Computed values

| formula | system | functional | ionization potential (IP) [eV] |
|---|---|---|---|
| CaBaAsF | film, in (101) orientation,, ~8 Å thick, indexed on the ordered crystal's axes, outermost Ca replaced by Zn | r²SCAN | 4.19 |